DFT results

Cl-for-OH exchanged GaN(10-10) at 2.0 per nm², with one OH on each top Ga and one H on each top N before the exchange, 0.99 nm² cell by r2SCAN+rVV10 (remark: from a provisional projection) => ICOHP(Cl-Ga), mean for added Cl bonded to 1 Ga -6.75 eV, mean Cl-Ga bond order (ICOBI) for added Cl bonded to 1 Ga 0.84